Calculated properties

Calculations on a H interstitial defect in cubic BN (boron nitride) (#216) (charge +1, atom: B with 1 H at 1.40 Å and 3 N at 1.46 to 1.51 Å, 1.4 Å from the defect) with PBEsol ΔSCF on r²SCAN geometries (remark: such values missed their lab check, which had only other elements) yield a core-level B 1s binding-energy shift (relative to the perfect crystal) of 1.69 eV.
Calculations on Mo(CO)6 adsorbed on a full inhibitor layer of benzenethiol (bound by PhSH + NH2* → C6H5S* + NH3; 3.4 per nm²) on amorphous Si₃N₄ with 4.3×10¹⁴ cm⁻² NH₂ and 4.3×10¹⁴ cm⁻² NH (1.16 nm² cell) with optB88-vdW//r²SCAN+rVV10 (remark: not checked against measurements; one patch of a glass that a learned potential made; the slab has a lower form) yield a molecular adsorption energy (negative if bound) of -0.58 eV.
With HSE, we obtain for N vacancy close to the GaN(0001)/Al₂O₃ interface (6.2 Å into the GaN from interface 2, the N face, (000-1), of GaN against Al2O3, at a site bonded to 4 Ga) (remark: one site in one model; this method missed its lab check) an isotropic Ga-69 hyperfine coupling of the atom with the most spin (charge state +2) of 51.2 MHz.
With PBEsol on r²SCAN geometries, we obtain for the γ-line for a rigid shift of 1/2[11̄0] on the (111) plane of cubic Al₃Sc (scandium trialuminide) (#221) (between atomic planes 2.34 Å apart, under 2% tensile biaxial strain in the plane) (remark: not checked against measurements) a unstable stacking fault energy (relaxed only along the normal) of 962 mJ/m² and a fault energy after the whole slip (relaxed only along the normal) of 564 mJ/m².
With r²SCAN, we obtain for a vacancy of O next to a vacancy of O in HfSiO4 (I41/amd) (in its lowest form at each charge) (remark: the supercell may bias an open shell's anisotropy; not checked against measurements) a slope of the formation energy with tensile biaxial strain in the (001) plane (charge +1, Fermi level at the valence band top) of -10 meV/%, a slope of the formation energy with tensile strain under uniaxial stress along [100] (charge +1, Fermi level at the valence band top, minimum over orientations) of -33 meV/% and a slope of the formation energy with tensile strain under uniaxial stress along [100] (charge +1, Fermi level at the valence band top, maximum over orientations) of 24 meV/%.
With transition-state theory on optB88-vdW//r²SCAN+rVV10 (no better than guessing on published processes), we obtain for the initial uptake of RuO4 after the inhibitor ethanol (100 Pa; a layer with a one-molecule gap in each cell wherever it stays) on bare TiN(100) compared with a-Si₃N₄ terminated by 4.3 NH₂ and 4.3 NH groups per nm² (precursor at 10 Pa) (remark: r2SCAN+rVV10 missed its lab check on sticking probabilities; first steps on ideal surfaces, not a film's selectivity; one patch of a glass that a learned potential made; the limits are for a further step that takes 1 s or no time; the slab has a lower form; this approach missed its lab check on selectivity; uptake on Si3N4 is rough; uptake on TiN(100) is rough) a lower limit of log10 of the uptake rate on TiN(100) over that on Si3N4 (350 °C) of 6.7 and a upper limit of log10 of the uptake rate on TiN(100) over that on Si3N4 (350 °C) of 8.4.
Calculations on the gas-phase dissociative ionization e⁻ + Ru(allyl)Cl(CO)2 → Ru(allyl)(CO)2⁺ + Cl + 2 e⁻ with B2GP-PLYP-D3(BJ)//ωB97X-D3(BJ) (remark: not checked against measurements) yield a thermochemical threshold energy at 0 K of 10.42 eV.
With ωB97M-V//r²SCAN+rVV10, we obtain for TiCl₄ adsorbed on OH-terminated amorphous Al₂O₃ (7.2 OH nm⁻²) (coverage 0.90 per nm², intact) (remark: not checked against measurements; one small patch, and a learned potential made the glass; the surface is metastable, as it has a lower form) an adsorption energy (negative if bound) of -1.71 eV.
With r²SCAN+rVV10, we obtain for the band of the rock of CH3 bonded to N (mixed with the rock of CH3 bonded to C; the higher in wavenumber of 2 such; 3 modes per cell) at the reacting site after the step O-H* + Hf(NEtMe)4 → O-Hf(NEtMe)3* + HNEtMe on OH/H-terminated Si(100)-(2×1) (one of each per dimer, all OH on the same side of the dimer row) (1.2 nm² cell) (remark: not checked against measurements; this method's intensities are noisy on Si and Ge, and weak ones by twofold or more; the product may have lower forms) an infrared intensity (per cell, field normal to the surface) of 20 km/mol.
With PW6B95-D3(BJ)//ωB97X-D3(BJ), we obtain for the gas-phase reaction CH3C(O)OH + Si(NH2)(OSiH3)3 → NH3 + Si(OSiH3)3(OC(O)(CH3)) (second reactant: a molecular model of an amino group on oxide; surface modeled: silicon oxynitride) (remark: not checked against measurements) a reaction enthalpy at 298 K of -47.7 kJ/mol.
Calculations on the S + Rh system (two neutral atoms in free space) (lowest electronic state found, relative to the separate atoms) with scalar-relativistic CCSD(T) (remark: not checked against measurements) yield an interaction energy (0.3 Å apart) of 5148.5 eV, an interaction energy (0.35 Å apart) of 3585.4 eV, an interaction energy (0.4 Å apart) of 2510.3 eV, an interaction energy (0.45 Å apart) of 1792.2 eV, an interaction energy (0.5 Å apart) of 1314.7 eV and an interaction energy (0.6 Å apart) of 753.6 eV.
Calculations on gaseous SiCl(NMe2) (name: chloro(dimethylamido)silicon) with ωB97M-V//ωB97X-D3(BJ) yield a Si 3s share of the orbital emptied by vertical ionization of 37 %, a Si 3p share of the orbital emptied by vertical ionization of 32 %, a Cl 3p share of the orbital emptied by vertical ionization of 19 %, a N 2p share of the orbital emptied by vertical ionization of 4 % and a root-mean-square radius of the orbital emptied by vertical ionization of 1.7 Å.
With r²SCAN, we obtain for O vacancy with added N near the amorphous SiO₂/amorphous InGaZnO₄ interface (model 2) (1.2 Å into the amorphous InGaZnO4 from interface 1) (remark: one site in one model; the glass itself may hold the carrier; the same calculation in HSE06 missed its lab check) a transition level above valence band of amorphous InGaZnO4 (+1/0) of 0.96 eV.
Calculations on the reaction Si-O + HF → Si-F + H-O of one molecule with one Si-O bond in a-MgSiO₃ (at one 1.62 Å bond picked as typical, with the attacked Si bonded to 4 O, and the leaving O to 1 Si and 2 Mg at angles of 98° and 130° to the bond, with the molecule beside it, before it reacts) with r²SCAN+rVV10 (remark: a learned potential made the glass; other bonds change too) yield a distance from the attacked Si to the leaving O of 1.61 Å, a distance from the attacked Si to the molecule's F of 3.99 Å, a distance from the molecule's F to the transferred H of 1.16 Å and a distance from the leaving O to the transferred H of 3.78 Å.
With ωB97X-D3(BJ), we obtain for gaseous CFBr2I⁺ (doublet, cation of: dibromofluoroiodomethane) a Hirshfeld spin population on the F atom of 0.00, a lowest Hirshfeld spin population on one Br atom of 0.00, a highest Hirshfeld spin population on one Br atom of 0.34 and a Hirshfeld spin population on the I atom of 0.65.
With transition-state theory on PBEsol with r²SCAN+rVV10's prefactor, we obtain for a lone copper adatom at a B step on Cu(111) whose edge has silver in every second site (remark: the same calculation in r2SCAN+rVV10 missed its lab check on barriers; the adatom is metastable, as it's lower once it enters or rearranges the surface; the added element's arrangement is assumed; the prefactor is assumed, and may be tenfold off) a rate per path of descending the step by exchange (25 °C) of 3.9e+10 s⁻¹ and a rate per path of descending the step by exchange (100 °C) of 8.6e+10 s⁻¹.